DFT results

Gd12Nb3AsO28 (space group C2/m, monoclinic)
functional: r2SCAN meta-GGA
remark: the magnetic order is undecided
net magnetization: 0.00 μB/atom

Sc3Si5 (space group P-62m, hexagonal)
functional: r2SCAN meta-GGA
modulus of rigidity: 79 GPa
E: 188 GPa

NdNiGe2 (space group Cmcm, orthorhombic)
functional: r2SCAN meta-GGA
ΔE_f: -0.79 eV/atom

GeI2Br (space group C2/m, monoclinic)
functional: r2SCAN+rVV10
crystallographic density D_x: 4.22 g/cm³
energy above the lowest-energy combination of other phases: 12 meV/atom
cohesive energy: 2.52 eV/atom

Sc3Ni2Al4 (space group P-6, hexagonal)
functional: r2SCAN meta-GGA
crystallographic density D_x: 4.01 g/cm³
energy above the lowest-energy combination of other phases: 12 meV/atom
cohesive energy: 4.60 eV/atom
N(E_F): 0.30 per eV per atom

BaMg11Al(20-1) slab (space group C2/m, monoclinic)
functional: r2SCAN meta-GGA
surface energy σ: 0.76 J m⁻²

SrTi5O11 (space group P2_1/c, monoclinic)
functional: r2SCAN meta-GGA
net magnetization: 0.00 μB/atom

Ba6AgIn3 (space group P2_1/m, monoclinic)
functional: r2SCAN+rVV10
atomic volume: 38.8 Å^3/atom